First-principles data

PET-MAD-S 1.6 (machine-learned potential) predicts that Hf1 O16 Ti7 (P1, No. 1) (-1% uniaxial strain along [001]) has a volume of 11.0 Å³ per atom.

vdW-DF3-opt1 gives Co1 Ru1 Si2 Zr2 (C2/m, No. 12) a volume of 15.2 Å³ per atom.

PBEsol predicts that Ba1 O6 Ru1 Sr1 Ti1 (F-43m, No. 216) has a volume of 12.2 Å³ per atom.

MACE-MPA-0 (machine-learned potential) predicts that ThSnTe3 (P21/m) has a volume of 34.5 Å³ per atom.

r2SCAN gives Mo14 Nb1 Ti1 (Cmmm, No. 65) (+3% uniaxial strain along [001]) a volume of 16.0 Å³ per atom.

PBEsol predicts that Hg1 Mn4 O5 (I4/m, No. 87) (spins ferromagnetic) has a volume of 11.7 Å³ per atom.

SevenNet-l3i5 (machine-learned potential) gives Bi2 Co1 Hf3 Zr3 (P-62m, No. 189) a volume of 22.0 Å³ per atom.

PBEsol gives Ta1 V8 (I4/mmm, No. 139) a volume of 13.6 Å³ per atom.